First-principles data

| crystal | symmetry | system | theory | remark | result | experimental value |
|---|---|---|---|---|---|---|
| Mg2AgAu4 | I4/mmm | - | hybrid DFT (HSE06) | - | electronic DOS in a window of about ±0.2 eV centered on the Fermi energy 0.298 states/eV per atom | - |
| PdPt2Sb2 | R-3m | +1% uniaxial strain along [1-100] | DFT (PBEsol) | - | lowest zone-center optical phonon frequency (negative if imaginary) 73.40 1/cm | - |
| ScSi2TaO8 | I-4 | - | DFT (PBEsol) | - | calculated Eg^dir 3.679 eV | - |
| SrNiSi | P4/nmm | - | DFT (PBEsol) | - | average volume per atom 22.4 Å^3/atom | - |
| NiWSe4 | P2/c | - | HSEsol | doubtful: a missing or small moment may come from starting with too little spin, or none | electronic DOS in a window of about ±0.4 eV centered on the Fermi energy 0.452 states/eV per atom | - |
| V6CN2 | P-31m | on the lattice of Ta6CN2 | DFT (r2SCAN) | doubtful | electrical resistivity at 300 K 150.7 μΩ cm | - |
| copper cadmium tin sulphide (Cu2CdSnS4) | I-4 | - | hybrid DFT (HSE06) | - | calculated Eg^dir 0.972 eV | Cu2CdSnS4 (tetragonal, I-42m): band gap = 1.38 eV |
| HfTaZrSi6 | P2 | - | DFT (r2SCAN) | - | electrical resistivity at 300 K 14.8 μΩ cm | - |